Computed values

## Ni3Al (space group Cmmm)
GGA-PBEsol results
enthalpy of formation: -0.38 eV atom⁻¹
experiment: Ni3Al (L1_2, Pm-3m): formation enthalpy = -37.5 kcal/mol